Calculations on GdB3O6 (P-6c2) with r2SCAN meta-GGA yield a net magnetization of 0.00 μB/atom. Calculations on LiGa₄As₃Te₂ (I4̄m2) with r²SCAN+rVV10 yield a net magnetization of 0.00 μB/atom. Calculations on Sr₃LaAgMn₂O₉ (P321) with r2SCAN meta-GGA yield a net magnetization of 0.00 μB/atom. Calculations on CuAsSe (Pnma) with HSE06 hybrid DFT yield a net magnetization of 0.00 μB/atom. Calculations on the rubidium barium oxide Rb₁₂Ba₆O (R3̄) with r2SCAN meta-GGA (remark: the magnetic order is undecided) yield a net magnetization of 0.25 μB/atom. With r²SCAN+U, we obtain for the dysprosium copper indium oxide DyCu₄In₃O₈ (R3̄m) (remark: 4f moments left out) a net magnetization of 0.00 μB/atom. Calculations on the hafnium mercury carbide Hf₂HgC (R3̄m) with r2SCAN meta-GGA yield a net magnetization of 0.00 μB/atom. With HSE06 hybrid DFT, we obtain for platinum disulfide (PtS₂) (Fd3̄m) a net magnetization of 0.00 μB/atom. With r²SCAN+U, we obtain for NiCrO3 (P-1) (remark: the magnetic order is undecided) a net magnetization of 0.00 μB/atom. With r²SCAN+U, we obtain for GdFeO3 (P63cm) (remark: the magnetic order is undecided) a net magnetization of 0.00 μB/atom. In the lab, GdFeO3 (orthoferrite, Pnma) shows a saturation moment per atom of 0.0098 μB (in a saturating field, weak ferromagnetic moment of canted antiferromagnet). Calculations on TiNb₃Zn intermetallic (P4mm) with r2SCAN meta-GGA yield a net magnetization of 0.00 μB/atom. With r2SCAN meta-GGA, we obtain for Cu3SeS2 (I-4m2) a net magnetization of 0.00 μB/atom. Calculations on Sn₂GeO₆ (P4₂/mnm) with r2SCAN meta-GGA yield a net magnetization of 0.00 μB/atom. Calculations on the strontium nickel hydride Sr₈Ni₇H₂₄ (I4/mmm) with r2SCAN meta-GGA (remark: the magnetic order is undecided) yield a net magnetization of 0.02 μB/atom. With rev-vdW-DF2, we obtain for Rh₃InBi₂ intermetallic (P6̄m2) a net magnetization of 0.00 μB/atom. Calculations on the strontium titanium oxide Sr₂Ti₂O₅ (P4/mmm) with r²SCAN+U (remark: the magnetic order is undecided) yield a net magnetization of 0.04 μB/atom.